Computed values

C12H8N4O (Fdd2)
functional: r²SCAN+rVV10
mean C Bader volume: 10.4 Å^3
mean H Bader volume: 6.4 Å^3
mean O Bader volume: 12.5 Å^3
mean N Bader volume: 15.8 Å^3

C8H5BrN2S (P-1)
functional: r²SCAN+rVV10
mean C Bader volume: 9.8 Å^3
mean H Bader volume: 6.2 Å^3
mean N Bader volume: 15.9 Å^3
mean S Bader volume: 23.1 Å^3
mean Br Bader volume: 33.0 Å^3